Calculated properties

crystal & space group & functional & remark & energy relative to the composition-weighted average of SrSb3 and SrAs3 in their C2/m forms [meV per atom] \\
\hline
SrSbAs2 & C2/m & r²SCAN+D3(BJ) & - & 11.69 \\
ordered SrSb2.5As0.5 & Cm & rev-vdW-DF2 & doubtful: it includes the strain energy of another functional's geometry & 9.960 \\
ordered SrSb0.5As2.5 & Cm & rev-vdW-DF2 & doubtful: it includes the strain energy of another functional's geometry & 5.094 \\